At the r²SCAN ΔSCF level, Y on Hf's site in HfZrO4 (space group Pc) (polar orthorhombic phase, Hf and Zr in alternate (001) planes, charge -1, atom: Zr with 7 O at 2.04 to 2.31 Å, 3.7 Å from the defect) (remark: such values missed their lab check, which had only other elements) shows a ΔE$_B$(Zr 3d) relative to the perfect crystal of -0.25 eV, an initial-state Zr 3d binding-energy shift with respect to the pristine crystal of -0.26 eV and a screening contribution to the Zr 3d binding-energy shift with respect to the pristine crystal of 0.01 eV.
According to r²SCAN ΔSCF, Al on Zr's site next to F on O's site in monoclinic ZrO2 (space group P21/c) (charge 0, on the O site with 3 Zr at 2.05 to 2.16 Å, atom: Zr with 6 O at 2.04 to 2.25 Å and 1 F at 2.20 Å, 2.2 Å from the defect) (remark: such values missed their lab check, which had only other elements) has a ΔE$_B$(Zr 3d) relative to the perfect crystal of 0.29 eV, an initial-state Zr 3d binding-energy shift with respect to the pristine crystal of 0.26 eV and a screening contribution to the Zr 3d binding-energy shift with respect to the pristine crystal of 0.03 eV.
At the HSE06 ΔSCF on r²SCAN geometries level, the $\mathrm{Zr_{Si}}$–$\mathrm{F_{O}}$ center in quartz (silicon dioxide) (space group P3$_2$21, trigonal) (charge -1, atom: Zr with 3 O at 1.96 to 2.01 Å and 1 F at 1.99 Å, part of the defect) (remark: such values missed their lab check, which had only other elements) shows a ΔE$_B$(Zr 3d) relative to Zr_Si (q = 0) of -1.69 eV.
At the r²SCAN ΔSCF level, the $\mathrm{V_{Si}}$–$\mathrm{V_{O}}$ center in zircon-type ZrSiO$_4$ (charge -2, atom: Zr with 7 O at 1.97 to 2.31 Å, 2.4 Å from the defect) (remark: such values missed their lab check, which had only other elements) shows a ΔE$_B$(Zr 3d) relative to the perfect crystal of -0.94 eV, an initial-state Zr 3d binding-energy shift with respect to the pristine crystal of -0.97 eV and a screening contribution to the Zr 3d binding-energy shift with respect to the pristine crystal of 0.03 eV.